Computed values

crystal, space group, case, theory, remark, result
D022 VNi3, "I4/mmm, tetragonal", biaxially strained by +1.5% in the (001) plane, HSE06, -, mean density of states in a window of roughly ±0.2 eV centred on E_F 0.358 states/eV per atom; ⟨v_F⟩ 4.600 10⁵ m/s; energy difference ΔE with respect to the unstrained lattice 4.975 meV per atom; average of the two in-plane principal stresses (tension taken as positive) 4.807 GPa
tetragonal Zr2RhHg, "P4/mmm, tetragonal", -, r2SCAN, doubtful: it relaxed to a cell whose proportions differ from the given one's by over 8%; without LO-TO splitting, ω_max(Γ) 204 1/cm